Compound	Space group	System	Theory	Result
FeCoNi2	I4/mmm	-1.2% biaxial strain in the (001) plane	r2SCAN meta-GGA	lattice constant a 3.439 Å; lattice constant c 7.247 Å; density 8.994 g/cm³; mean distance to the nearest neighbour 2.432 Å; shortest distance from Ni to its first shell of neighbours 2.432 Å; longest distance from Ni to its first shell of neighbours 2.498 Å
Ag4Y4Se3STe4	Pm, monoclinic	[001], [010] shear strain component = +1.8%	HSE06 hybrid DFT	calculated smallest direct gap 2.318 eV; hole mass (harmonic mean over directions) 0.705 m_e; energy relative to the unstrained cell 0.626 meV/atom; shear stress 0.413 GPa
Pb2SnHg2Te5	R3m	-	DFT (PBEsol)	lattice constant a 4.412 Å; lattice constant c 53.89 Å; density 8.624 g/cm³; mean distance to the nearest neighbour 3.090 Å
Sn3P4	P-43m, cubic	(111)-plane biaxial strain: +1.6%	r2SCAN meta-GGA	onset of strong absorption (10 per μm) 1.724 eV; reflectance at 589 nm 40.00 %; refractive index at 589 nm 4.145; extinction coefficient at 589 nm 1.078; refractive index at 193 nm 1.160; extinction coefficient at 193 nm 2.535